Computed values

cesium bismuth chromium chloride (CsBiCrCl₆) (C2, #5) by HSE06 => maximum magnitude of the atomic-sphere moment μ(Cr) 3.46 Bohr magnetons
Zr₃Ni₆Ga₂ intermetallic (Im-3m, #229) by r2SCAN => ε″ (interband, 0.5 eV) 100, ε″ (interband, 0.75 eV) 61, ε″ (interband, 1 eV) 41, ε″ (interband, 1.25 eV) 25, ε″ (interband, 1.5 eV) 30, ε″ (interband, 2 eV) 29
rubidium thulium bismuth sulfide (Rb₂TmBiS₄) (P2/m, #10) by r2SCAN+rVV10 => bismuth electric field gradient (Vzz) 3.56 ×10²¹ V/m², electric field gradient asymmetry η at the bismuth nucleus 0.17, magnitude of CQ(Bi) 36.3 MHz, highest-frequency Bi NQR line 6.04 MHz
TiCoIr₂ intermetallic (P4/mmm, #123) by r2SCAN => reflectance at 450 nm 64 %, reflectance at 550 nm 59 %, reflectance at 633 nm 56 %, reflectance at 650 nm 56 %